With r²SCAN, we obtain for the (11-20) surface of SrAgBi in P63mc (7.3 Å film) an ionization potential of 3.9 eV. With r²SCAN, we obtain for W(Ti) (10-fold site) in Ti3Cu4 in I4/mmm (site fraction 1/15) (remark: doubtful) a M_tot per cell of 1.106 μ_B. With TM, we obtain for neutral B(i) in YRhAu2 in P4/mmm (32-atom simulation cell) (remark: doubtful) a density of states N(E) averaged over approximately EF ± 0.4 eV of 0.356 states/eV per atom. With r²SCAN, we obtain for ZrScAl6 in Fm-3m a density of 3.632 g/cm^3, an average distance from each atom to its closest neighbor of 2.888 angstrom, an a of 8.169 angstrom, an avg. distance from Sc to its 12 NNs of 2.888 angstrom and an avg. distance from Zr to its 12 NNs of 2.888 angstrom. Calculations on a (100) slab of TaWMo (thickness ≈ 13 Å) with GGA-PBEsol yield an electron work function of 4.3 eV. With SOGGA11, we obtain for In(Mo) in ε-molybdenum trioxide (site fraction 1/8) a M_tot per cell of 3 μ_B and a highest spin moment of any atom of 1.287 μ_B. Calculations on neutral V(O) (5-fold site) in Ba2CuTeO6 in I4/mmm (30-atom cell, chemical potentials of the pure elements) with r²SCAN (remark: doubtful: it includes the strain energy of another functional's geometry) yield an E_f of 2.6 eV. Calculations on a (100)-oriented LiCaBi surface in Pnma (7.7 Å thick film) with GGA-PBEsol yield a computed direct band gap of 0.472 eV. Calculations on TaO2F in Ima2 with r²SCAN yield a computed widest band gap in the vicinity of the Fermi level of 2.954 eV and a computed ε(lowest unoccupied) − ε(highest occupied) of 2.954 eV. When TaO2F (Pm-3m) is measured, the optical gap is 4.1 eV (powder, diffuse reflectance). With r2SCAN+D3(BJ), we obtain for a sheet of Ag2HfCl6 in P-31m (3 layers) an electron affinity (EA) of 4.1 eV. With TASK, we obtain for neutral V(Au) in Sr2AuSb in Fm-3m (32-atom simulation cell) a highest spin moment of any atom of 0.012 μ_B. Calculations on Ti(Cr) in WMoCrC3 in P-6 (site fraction 1/6) with optB86b-vdW (remark: doubtful: it includes the strain energy of another functional's geometry) yield a substitution energy E_sub of -0.3 eV. Calculations on the (110) surface of Pt3Sb2 in Ibam (11.1 Å film) with HSE (remark: doubtful: it includes the strain energy of another functional's geometry) yield a γ_surf of 1.4 J/m². With r²SCAN, we obtain for neutral Ga(B) (site 1 of 5) in Ga2B5P6Sb in R3m (42-atom simulation cell) a mean radial displacement of the defect's first coordination shell (positive outward) of 0.244 angstrom and a largest displacement magnitude among host-lattice atoms of 0.261 angstrom. With HSE06+D3, we obtain for a 2D slab of ZrPt2Se5Te in Cm (2 layers thick) an average distance from each atom to its closest neighbor of 2.530 angstrom, a vertical distance between the top and bottom atoms of 9.470 angstrom and a mean interlayer spacing ⟨d⟩ of 6.297 angstrom. With r²SCAN, we obtain for Ca2Rh2In7Sn in P1 (closely spaced dopants) a density of states N(E) averaged over approximately EF ± 0.4 eV of 0.239 states/eV per atom. Calculations on Al(Zr) (site 1 of 2) in Zr2WTi2C5 in R3m (site fraction 1/8) with HSE (remark: doubtful: the cell isn't fully relaxed) yield a density of states N(E) averaged over approximately EF ± 0.4 eV of 0.157 states/eV per atom. Calculations on Fe(Mn) (site 1 of 2) in BiInMn2O6 in R3 (site fraction 1/8) with TM (remark: doubtful: the run may have ended in a false, metastable or unconverged electronic or spin state) yield a M_tot per cell of 29 μ_B and a highest spin moment of any atom of 4.078 μ_B. Calculations on a (001)-oriented CrSbSe surface in P213 (12.6 Å thick film) with GGA-PBEsol yield an electron affinity (EA) of 4.6 eV. Calculations on the (100) surface of TlSe-type InGaSe2 in I4/mcm (12.2 Å film) with TM yield an electron work function of 5.0 eV. Calculations on Sb(Se) in ordered MgSe0.5Te0.5 in P4/mmm (dopant: Sb, 12.5%) with r2SCAN+D4 yield a computed widest band gap in the vicinity of the Fermi level of 0.671 eV and a computed ε(lowest unoccupied) − ε(highest occupied) of 0.000 eV. With HSE, we obtain for a neutral Sn vacancy in SnGeSi2Se8 in C2 (48-atom cell) a computed widest band gap in the vicinity of the Fermi level of 1.328 eV, a computed ε(lowest unoccupied) − ε(highest occupied) of 1.328 eV, a M_tot per cell of 2 μ_B and a highest spin moment of any atom of 0.409 μ_B. Calculations on a (110)-oriented MgSc2Ir surface in P4/mmm (17.6 Å thick film) with HSE yield an electron work function of 3.5 eV. With GGA-PBEsol, we obtain for a (10-10) slab of Y2Pt4InAl (thickness ≈ 8 Å) a density of states N(E) averaged over approximately EF ± 0.2 eV of 0.486 states/eV per atom. With GGA-PBEsol, we obtain for neutral V(Pt) in Zr2PtPd5 in Pbam (32-atom cell, chemical potentials of the pure elements) an E_f of 2.8 eV. With r2SCAN+D4, we obtain for the (001) facet of strontium nitride fluoride (Sr2NF) in Fd-3m (10.6 Å thick film) an ionization potential of 2.5 eV. Calculations on Na(Nb) in A15 niobium-germanium (site fraction 1/24) with optB88-vdW (remark: doubtful: it includes the strain energy of another functional's geometry) yield a substitution energy E_sub of 1.8 eV. Calculations on Li4CuNCl2 in Immm with r²SCAN yield a ΔHf of -1.2 eV/atom. Calculations on a (101)-oriented Fe5AlSi4 surface in P4/mmm (5.4 Å thick film) with r²SCAN yield a density of states N(E) averaged over approximately EF ± 0.2 eV of 0.389 states/eV per atom, a spin polarization near EF of -28.98 % and a highest spin moment of any atom of 2.774 μ_B. Calculations on neutral Nb(i) in ScAlNb2O8 in Cm (36-atom cell, chemical potentials of the pure elements) with r²SCAN yield an E_f of 2.6 eV. With PET-MAD-S 1.6 (machine-learned potential), we obtain for neutral H(i) in Ba2ScSnO6 in Fm-3m (30-atom cell, chemical potentials of the pure elements) an E_f of -1.9 eV. With r²SCAN, we obtain for Ti(Zr) in Zr2Zn3Al3 in Pmmm (site fraction 1/8) an a of 4.035 angstrom, a b-axis lattice constant of 4.059 angstrom, a unit-cell parameter c of 8.018 angstrom, an average bond length at the dopant site (12 nearest neighbors) of 2.806 angstrom and a relative change in volume per atom of -1.231 %.